{"compound": "beta-Si3N4", "space_group": "P63/m, no. 176", "system": "vacancy-Ge pair (VN–GeSi), charge -2, spin 1/2, on the N site with 3 Si at a mean 1.74 Å, about Cs symmetry, nucleus: N with 3 Si at 1.71 to 1.75 Å, 4.63 Å from the atom with the most spin, mean of 2 alike", "method": "r²SCAN on HSE06 geometries", "¹⁴N NQCC [MHz]": -2.06, "atomic spin population (Voronoi partitioning) [electrons]": 0.005}
{"compound": "wurtzite GaN", "system": "vacancy-Mg pair (VGa–MgGa), charge -1, spin 3/2, about C1 symmetry, nucleus: N with 2 Ga at 1.89 Å and 1 Mg at 2.01 Å, with the most spin", "method": "r²SCAN on HSE06 geometries", "¹⁴N NQCC [MHz]": 4.58, "atomic spin population (Voronoi partitioning) [electrons]": 0.822}
{"compound": "Si2N2O", "space_group": "Cmc21, no. 36", "system": "vacancy-vacancy pair (VSi–VO), charge -3, spin 1/2, about C1 symmetry, nucleus: N with 3 Si at 1.72 to 1.74 Å, 1.74 Å from the atom with the most spin", "method": "r²SCAN on HSE06 geometries", "¹⁴N NQCC [MHz]": -2.16, "atomic spin population (Voronoi partitioning) [electrons]": 0.064}